r2SCAN predicts that Cu₂MgSiSeTe₃ (#8) ((001) in-plane biaxial strain of +0.75%) has a computed band gap of 1.03 eV.